- reconstructed clean monoclinic HfO2(001) in which each replaced O then gave way to 2 F, at 0.9 per nm², recoil ejection of HfF from the surface, kick along the outward normal to the group HfF as a whole with ligands that it shared with its neighbours, which has 6 Hf-O and 1 F-Hf bonds to the surface and whose Hf lies 1.42 Å below the highest atom, 1.06 nm² cell at 0 K, one trajectory after a recoil of 23.85 eV, the departing fragment being the kicked atoms with any ligands that hung on them, less any that have broken away: r²SCAN molecular dynamics magnetic moment within the departing fragment's atomic spheres at 10.56 fs 0.00 μ_B, magnetic moment within the departing fragment's atomic spheres at 22.54 fs 0.00 μ_B, magnetic moment within the departing fragment's atomic spheres at 35.19 fs 0.00 μ_B, magnetic moment within the departing fragment's atomic spheres at 48.82 fs 0.00 μ_B, magnetic moment within the departing fragment's atomic spheres at 64.29 fs 0.00 μ_B, magnetic moment within the departing fragment's atomic spheres at 80.13 fs 0.00 μ_B
- α-quartz SiO2(10-10) with 7.6 vicinal silanols per nm², recoil ejection of Si(OH) from the surface, kick along the outward normal to the group Si(OH) as a whole, which has 3 Si-O bonds to the surface and whose Si lies 1.35 Å below the highest atom, 1.31 nm² cell at 0 K, one trajectory after a recoil of 26.13 eV, the departing fragment being the kicked atoms with any ligands that hung on them, less any that have broken away: r²SCAN molecular dynamics magnetic moment within the departing fragment's atomic spheres at 60.38 fs 0.48 μ_B, magnetic moment within the departing fragment's atomic spheres at 92.8 fs 0.41 μ_B, magnetic moment within the departing fragment's atomic spheres at 125.58 fs 0.28 μ_B, magnetic moment within the departing fragment's atomic spheres at 152.47 fs 0.41 μ_B